Simulation summary

At the MACE-MPA-0 (machine-learned potential) level, the (010) surface of orthorhombic PtNiCu3 [Imm2, orthorhombic] (3.5 Å thick film) shows a γ_surf of 1.59 J m⁻².
At the DFT-HSE06 level, the (010) surface of monoclinic Sr3NiAu [C2/m, monoclinic] (8.2 Å thick film) (remark: doubtful: it includes the strain energy of another functional's geometry) shows a γ_surf of 0.51 J m⁻².
At the DFT-r2SCAN level, the (100) surface of Au4Cu3 [I4/mmm] (7.3 Å film) shows a γ_surf of 1.24 J m⁻².
According to MEAM (force field), the (001) surface of cubic V [Fd-3m, cubic] (4.6 Å thick film) has a γ_surf of 2.55 J m⁻². When V (bcc, Im-3m) is measured, the mean surface energy is 2.5 J/m².
At the mBEEF level, the (100) surface of InSbTe4 [C2/m] (11.1 Å film) (remark: doubtful: it includes the strain energy of another functional's geometry) shows a γ_surf of 0.10 J m⁻².
According to DFT-r2SCAN, the (110) surface of cubic Ca2AuBi [Fm-3m, cubic] (5.3 Å thick film) has a γ_surf of 0.56 J m⁻².
At the EAM (force field) level, the (0001) surface of hcp Co (17.9 Å thick film) shows a γ_surf of 2.31 J m⁻². Experimentally, Co (β (HCP), P63/mmc) has a mean surface energy of 2.1 J/m².
At the DFT-r2SCAN level, the (100) surface of tetragonal Ag4Cu [P4/nmm, tetragonal] (11.4 Å thick film) shows a γ_surf of 1.14 J m⁻².